Crystal, System, Method, Remark, Result
"few-layer WSe2 (N = 3, stacking order AbA BcB AbA)", "bottom-up stacking notation, uppercase anions", r2SCAN+rVV10, not checked against measurements, interlayer binding energy per van der Waals gap 21.64 meV/Å²
3-layer stack of BN in Ab Bc Ca stacking, "bottom-up stacking notation, uppercase anions", r2SCAN+rVV10, not checked against measurements, interlayer binding energy per van der Waals gap 20.74 meV/Å²
a parallel bilayer of PtSe2 sliding from AbC AbC to AbC BcA stacking, "sites lettered from the bottom, anions in capitals", optB86b-vdW, not checked against measurements; sensitive to the choice of valence shells, interlayer binding energy (in AbC AbC stacking) 25.96 meV/Å²; sliding barrier (out of AbC AbC stacking) 59.93 meV per unit cell; sliding barrier per area (out of AbC AbC stacking) 5.029 meV/Å²; sliding barrier (out of AbC BcA stacking) 7.92 meV per unit cell; peak interlayer shear stress (out of AbC AbC stacking) 1133 MPa
4L MoSe2 (AbA/BcB/CaC/AbA), "bottom-up stacking notation, uppercase anions", r2SCAN+rVV10, not checked against measurements, interlayer binding energy per van der Waals gap 21.70 meV/Å²
an antiparallel bilayer of SnS2 on ZrS2 sliding from AbC AcB to AbC BaC stacking, "sites lettered from the bottom, anions in capitals, strained to a common lattice", rev-vdW-DF2, not checked against measurements; sensitive to the choice of valence shells, interlayer binding energy (in AbC AcB stacking) 18.05 meV/Å²; sliding barrier (out of AbC AcB stacking) 21.95 meV per unit cell; sliding barrier per area (out of AbC AcB stacking) 1.885 meV/Å²; sliding barrier (out of AbC BaC stacking) 7.77 meV per unit cell; peak interlayer shear stress (out of AbC AcB stacking) 397 MPa
bilayer of WSSe (Se-W-S from the bottom) on WSe2 sliding from AbA BaB to AbA CbC stacking, "anion positions in capital letters, lowest plane first, strained to remove the lattice mismatch", rev-vdW-DF2, not checked against measurements; sensitive to the choice of valence shells, interlayer binding energy for AbA BaB stacking 23.05 meV/Å²; activation energy for sliding away from AbA BaB stacking 31.25 meV per unit cell; sliding energy barrier per unit area from AbA BaB stacking 3.386 meV/Å²; sliding barrier ΔE from the AbA CbC state 2.31 meV per unit cell; maximum shear stress along the interlayer sliding path out of AbA BaB 677 MPa
bilayer of H-WSTe (S-W-Te from the bottom) on WSe2 sliding from AbA BcB to AbA CaC stacking, "anion positions in capital letters, lowest plane first, strained to remove the lattice mismatch", DFT-LDA, not checked against measurements; the LDA lacks long-range dispersion, interlayer binding energy (in AbA BcB stacking) 13.83 meV/Å²
bilayer of MoSSe (Se-Mo-S from the bottom) on WSe2 sliding from AbA BcB to AbA CaC stacking, "anion positions in capital letters, lowest plane first, strained to remove the lattice mismatch", optB86b-vdW, not checked against measurements; sensitive to the choice of valence shells, interlayer binding energy (in AbA BcB stacking) 24.66 meV/Å²; sliding barrier (out of AbA BcB stacking) 15.46 meV per unit cell; sliding barrier per area (out of AbA BcB stacking) 1.679 meV/Å²; activation energy for sliding away from AbA CaC stacking 15.07 meV per unit cell; peak interlayer shear stress (out of AbA BcB stacking) 450 MPa
a 5-layer stack of WS2 in AbA CaC BcB CaC AbA stacking, "sites lettered from the bottom, anions in capitals", DFT-LDA, not checked against measurements; the LDA lacks long-range dispersion, interlayer binding energy per van der Waals gap 12.09 meV/Å²
1L-AlS (GaSe type) on polar 1L α-In2Se3, "2×2 on √3×√3 cells, rotated by 30°, the polar layer strained to fit, the polar layer's dipole towards GaSe-type AlS, which lies on its fourfold side", r2SCAN+rVV10, not checked against measurements, interlayer binding energy Eb 11.58 meV/Å²; van der Waals gap (distance between facing atomic planes) 3.490 Å; electrostatic potential offset of the upper vacuum from the lower vacuum 1.373 V; electron transfer from the polar layer to GaSe-type AlS -1.18 ×10¹² cm⁻²
single-layer BN stacked on polar single-layer In2Te3 with the α-In2Se3 structure, "√3×√3 on 1×1 cells, rotated by 30°, the polar layer strained to fit, the polar layer's dipole towards BN, which lies on its fourfold side", optB86b-vdW, not checked against measurements, interlayer binding energy Eb 16.73 meV/Å²; van der Waals gap (distance between facing atomic planes) 3.570 Å; electrostatic potential offset of the upper vacuum from the lower vacuum 1.046 V
4-layer stack of InSe in AbbA BccB CbbC AccA stacking, "bottom-up stacking notation, uppercase anions", DFT-LDA, not checked against measurements; the LDA lacks long-range dispersion, interlayer binding energy per van der Waals gap 10.08 meV/Å²
"few-layer MoS2 (5 layers, AbA CaC AcA CbC BcB stacking order)", "bottom-up stacking notation, uppercase anions", DFT-LDA, not checked against measurements; the LDA lacks long-range dispersion, interlayer binding energy per van der Waals gap 12.72 meV/Å²
monolayer SnS2 on a polar monolayer of CuInP2Se6, "√3×√3 on 1×1 cells, rotated by 30°, the polar layer strained to fit, the polar layer's dipole away from SnS2, which lies on its side without the Cu", optB86b-vdW, not checked against measurements, interlayer binding energy Eb 20.96 meV/Å²; van der Waals gap (distance between facing atomic planes) 3.040 Å; electrostatic potential offset of the upper vacuum from the lower vacuum -0.517 V
monolayer WS2 on a polar monolayer of CuGaP2Se6, "2×2 on 1×1 cells, the polar layer strained to fit, the polar layer's dipole towards WS2, which lies on its side with the Cu", rev-vdW-DF2, not checked against measurements, interlayer binding energy Eb 18.92 meV/Å²; van der Waals gap (distance between facing atomic planes) 3.310 Å; electrostatic potential offset of the upper vacuum from the lower vacuum 0.227 V
a bilayer of α-In2Se3-type Ga2S3 (fourfold side down) sliding from AbBcA BaAcB to AbBcA CbBaC stacking, "sites lettered from the bottom, anions in capitals", optB86b-vdW, not checked against measurements; sensitive to the choice of valence shells, interlayer binding energy (in AbBcA BaAcB stacking) 19.86 meV/Å²; peak interlayer shear stress (out of AbBcA BaAcB stacking) 322 MPa